Computed values

L12 PdPt3(1 1 1) surface, 9.1 Å thin film by DFT (PBEsol) => WF 5.7 eV
BiSbSeTe2 [P2/m], sheet, 1 layer by optB88-vdW => CBM depth below vacuum 4.5 eV